First-principles data

compound, space group, theory, calculated gap between filled and empty levels [eV]
LiOsCl6, C2/m, LDA, 0.059